Calculated properties

lithium chloride (LiCl) (#186) | the relaxation of a second structure type (r2SCAN+rVV10) | calculated change of the functional's gap to the rock-salt form 0.69 eV | change of volume to the rock-salt form -18.4 %
Li4Ni3O3F4 (I4/mmm) | r2SCAN+U | volume 8.7 Å³/atom
strontium calcium oxide (SrCa4O5) (#12) | r2SCANh | net magnetic moment 0.00 μB/atom
β-CrPO4 (#63) | HSE06 | calculated least direct gap 4.40 eV | density 3.94 g/cm³ | energy above competing phases 19 meV/atom
Ca2SnSe4 (Cmmm), (100) surface | r2SCAN+rVV10 | surface energy 0.50 J/m2
Ta2CrB2 (P4/mbm), (110) surface, no spin | r²SCAN | surface energy 3.95 J/m2
pyrochlore Y2Hf2O7 (Fd-3m) | HSE06 | calculated band gap 4.80 eV
lutetium protactinium oxide (LuPaO4) (#123) | r²SCAN | bulk modulus 218 GPa